With PBEsol, we obtain for ordered CdS0.5Te0.5 (Pmc2_1, orthorhombic) an elastic Debye temperature of 179.0 K.